With DFT-r2SCAN, we obtain for tetragonal NiCo2Al3 (space group P4/mmm, No. 123) a V/N of 11.4 A^3/atom.